DFT results

r2SCAN run on TaTiSiC3 [P3m1, #156] finished: ρ = 6.489 g/cc, mean nearest-neighbour (NN) spacing = 1.980 angstrom, a = 3.248 angstrom, cell parameter along the c axis = 8.207 angstrom, ⟨d⟩ from the Ti site to its 4 NNs = 2.030 angstrom
r2SCAN run on InGa3NAs3 [Cm] finished: ρ = 5.610 g/cc, mean nearest-neighbour (NN) spacing = 2.240 angstrom, a = 13.03 angstrom, b-axis length = 3.871 angstrom, cell parameter along the c axis = 6.717 angstrom, angle β between the conventional lattice vectors a and c = 100.5 degrees
PBEsol run on HfTiC [Fmmm, #69] finished: ρ = 10.30 g/cc, mean nearest-neighbour (NN) spacing = 2.410 angstrom, a = 4.878 angstrom, b-axis length = 7.895 angstrom, cell parameter along the c axis = 7.985 angstrom, ⟨d⟩ from the Ti site to its 4 NNs = 2.406 angstrom
HSE06 run on MgHg2Zn2Se5 [I-4m2, #119] finished: ρ = 6.022 g/cc, mean nearest-neighbour (NN) spacing = 2.550 angstrom, a = 4.188 angstrom, cell parameter along the c axis = 29.91 angstrom, ⟨d⟩ from the Se site to its 4 NNs = 2.575 angstrom
r2SCAN run on FeP [Cmcm, #63] finished: ρ = 6.607 g/cc, mean nearest-neighbour (NN) spacing = 2.338 angstrom, a = 2.697 angstrom, b-axis length = 8.514 angstrom, cell parameter along the c axis = 3.801 angstrom, ⟨d⟩ from the Fe site to its 7 NNs = 2.346 angstrom [experimental value: FeP (Pnma): density = 6.24 g/cm³ (X-ray)]
r2SCAN run on Ir3Pb2Al [P4/mmm, #123] finished: ρ = 16.37 g/cc, mean nearest-neighbour (NN) spacing = 2.776 angstrom, a = 3.073 angstrom, cell parameter along the c axis = 10.94 angstrom, ⟨d⟩ from the Pb site to its 8 NNs = 2.958 angstrom
PBEsol run on Ca3SeO6 [R-3] finished: ρ = 4.054 g/cc, mean nearest-neighbour (NN) spacing = 1.959 angstrom, a = 5.632 angstrom, cell parameter along the c axis = 13.20 angstrom, average Ca-site bond length (first coordination sphere) = 2.539 angstrom
r2SCAN run on BiTiO3 [R-3c, #167] finished: ρ = 8.401 g/cc, mean nearest-neighbour (NN) spacing = 2.094 angstrom, a = 5.725 angstrom, cell parameter along the c axis = 12.74 angstrom, ⟨d⟩ from the Ti site to its 6 NNs = 2.021 angstrom
r2SCAN run on Hg2Zn3STe4 [R3m] finished: ρ = 6.452 g/cc, mean nearest-neighbour (NN) spacing = 2.600 angstrom, a = 4.351 angstrom, cell parameter along the c axis = 53.67 angstrom, ⟨d⟩ from the Hg site to its 4 NNs = 2.787 angstrom
r2SCAN run on In3AlP3Sb [R3m, #160] finished: ρ = 4.583 g/cc, mean nearest-neighbour (NN) spacing = 2.555 angstrom, a = 4.203 angstrom, cell parameter along the c axis = 41.64 angstrom, ⟨d⟩ from the P site to its 4 NNs = 2.552 angstrom
r2SCAN run on SnGeO4 [Cmmm] finished: ρ = 6.593 g/cc, mean nearest-neighbour (NN) spacing = 1.924 angstrom, a = 6.437 angstrom, b-axis length = 6.551 angstrom, cell parameter along the c axis = 3.050 angstrom, ⟨d⟩ from the Sn site to its 6 NNs = 2.046 angstrom
PBEsol run on SrZn5 [F-43m, #216] finished: ρ = 6.288 g/cc, mean nearest-neighbour (NN) spacing = 2.823 angstrom, a = 7.593 angstrom, average Zn-site bond length (first coordination sphere) = 2.883 angstrom
HSE06 run on HgGa2SeTe3 [P1, #1] finished: ρ = 6.103 g/cc, mean nearest-neighbour (NN) spacing = 2.566 angstrom, a = 6.103 angstrom, b-axis length = 6.146 angstrom, cell parameter along the c axis = 7.198 angstrom, ⟨d⟩ from the Ga site to its 4 NNs = 2.589 angstrom
r2SCAN run on AuAg2Zn [P4/mmm, #123] (remark: doubtful: two programs disagree under PBEsol) finished: ρ = 12.02 g/cc
HSE06 run on Ga2Ge2O7 [Fd-3m, #227] finished: ρ = 6.306 g/cc, mean nearest-neighbour (NN) spacing = 1.901 angstrom, a = 9.419 angstrom, average bond length from Ga to its 2 closest atoms = 2.039 angstrom
r2SCAN run on Cu2HgSiSeS3 [Cm, #8] finished: ρ = 5.512 g/cc, mean nearest-neighbour (NN) spacing = 2.256 angstrom, a = 7.843 angstrom, b-axis length = 7.823 angstrom, cell parameter along the c axis = 6.487 angstrom, angle β between the conventional lattice vectors a and c = 126.5 degrees
PBEsol run on Sr2AgCuS4 [C2/m, #12] finished: ρ = 4.258 g/cc, mean nearest-neighbour (NN) spacing = 2.445 angstrom, a = 8.069 angstrom, b-axis length = 10.97 angstrom, cell parameter along the c axis = 4.183 angstrom, angle β between the conventional lattice vectors a and c = 90.74 degrees
r2SCAN run on Nb2Ti2CN [Pm, #6] finished: ρ = 6.431 g/cc, mean nearest-neighbour (NN) spacing = 2.116 angstrom, a = 4.940 angstrom, b-axis length = 3.085 angstrom, cell parameter along the c axis = 5.210 angstrom, angle β between the conventional lattice vectors a and c = 90.24 degrees
r2SCAN run on LuTiNO2 [I212121] finished: ρ = 7.944 g/cc, mean nearest-neighbour (NN) spacing = 2.020 angstrom, a = 5.380 angstrom, b-axis length = 5.464 angstrom, cell parameter along the c axis = 7.646 angstrom, ⟨d⟩ from the Lu site to its 5 NNs = 2.268 angstrom
r2SCAN run on ScAsO3 [R3m, #160] finished: ρ = 3.837 g/cc, mean nearest-neighbour (NN) spacing = 1.850 angstrom, a = 5.748 angstrom, cell parameter along the c axis = 7.619 angstrom, ⟨d⟩ from the Sc site to its 6 NNs = 2.141 angstrom
r2SCAN+D3(BJ) run on InHBr2 [P63/mmc, #194] finished: ρ = 5.451 g/cc, mean nearest-neighbour (NN) spacing = 2.507 angstrom, a = 3.666 angstrom, cell parameter along the c axis = 14.43 angstrom, ⟨d⟩ from the In site to its 3 NNs = 2.116 angstrom
r2SCAN run on rutile HfO2 finished: ρ = 9.397 g/cc, mean nearest-neighbour (NN) spacing = 2.079 angstrom, a = 4.817 angstrom, cell parameter along the c axis = 3.206 angstrom, average bond length from Hf to its 6 closest atoms = 2.080 angstrom [experimental value: HfO2 (phase not stated): density = 10.2 g/cm³]
r2SCAN run on SbCoF6 [R-3, #148] finished: ρ = 4.274 g/cc, mean nearest-neighbour (NN) spacing = 1.990 angstrom, a = 5.301 angstrom, cell parameter along the c axis = 14.11 angstrom, ⟨d⟩ from the Co site to its 6 NNs = 1.977 angstrom
r2SCAN run on La2ZrNbGe2 [Immm, #71] finished: ρ = 6.842 g/cc, mean nearest-neighbour (NN) spacing = 2.919 angstrom, a = 3.973 angstrom, b-axis length = 4.323 angstrom, cell parameter along the c axis = 17.16 angstrom, ⟨d⟩ from the Nb site to its 8 NNs = 2.864 angstrom
PBEsol run on Mo3WC4 [Cm, #8] finished: ρ = 9.948 g/cc, mean nearest-neighbour (NN) spacing = 2.120 angstrom, a = 6.023 angstrom, b-axis length = 5.946 angstrom, cell parameter along the c axis = 5.085 angstrom, angle β between the conventional lattice vectors a and c = 107.6 degrees
r2SCAN run on zincblende BeTe, (110)-plane biaxial strain: +1.2% finished: ρ = 4.905 g/cc, mean nearest-neighbour (NN) spacing = 2.459 angstrom, minimum distance from Te to its nearest neighbors = 2.459 angstrom, maximum distance from Te to its first-shell neighbors = 2.476 angstrom, ε_⊥ (normal to the (110) plane) = -0.528 % [experimental value: unstrained BeTe (F-43m): density = 5.09 g/cm³]
HSE06 run on Sr3CaH8 [I4/mmm, #139] finished: ρ = 2.720 g/cc, mean nearest-neighbour (NN) spacing = 2.444 angstrom, a = 5.750 angstrom, cell parameter along the c axis = 11.49 angstrom, ⟨d⟩ from the H site to its 10 NNs = 2.720 angstrom
r2SCAN run on LuAl3O6 [R3, #146] finished: ρ = 6.142 g/cc, mean nearest-neighbour (NN) spacing = 1.897 angstrom, a = 4.991 angstrom, cell parameter along the c axis = 13.23 angstrom, average bond length from Al to its 6 closest atoms = 1.930 angstrom
HSE06 run on Lu4InGaN6 [P2/m] finished: ρ = 10.62 g/cc, mean nearest-neighbour (NN) spacing = 2.299 angstrom, a = 5.746 angstrom, b-axis length = 3.320 angstrom, cell parameter along the c axis = 7.938 angstrom, angle β between the conventional lattice vectors a and c = 90.11 degrees
r2SCAN run on AlB2 [P6/mmm, #191] finished: ρ = 3.182 g/cc, mean nearest-neighbour (NN) spacing = 1.945 angstrom, a = 2.993 angstrom, cell parameter along the c axis = 3.269 angstrom, average bond length from Al to its 12 closest atoms = 2.379 angstrom [experimental value: density = 3.19 g/cm³ (298 K), a = 3.005, c = 3.253 Å]
r2SCAN run on pyrochlore Lu2Ti2O7, under uniaxial strain of +1% in the [001] direction finished: ρ = 7.372 g/cc, mean nearest-neighbour (NN) spacing = 2.010 angstrom, minimum distance from Ti to its nearest neighbors = 1.948 angstrom, maximum distance from Ti to its first-shell neighbors = 1.953 angstrom, strain averaged over the two transverse directions = -0.244 % [experimental value: unstrained Lu2Ti2O7 (Fd-3m): density = 7290 kg/m³]
r2SCAN run on Zr2Ti2PbSb [I4mm, #107] finished: ρ = 7.963 g/cc, mean nearest-neighbour (NN) spacing = 2.881 angstrom, a = 4.008 angstrom, cell parameter along the c axis = 15.77 angstrom, ⟨d⟩ from the Pb site to its 9 NNs = 2.931 angstrom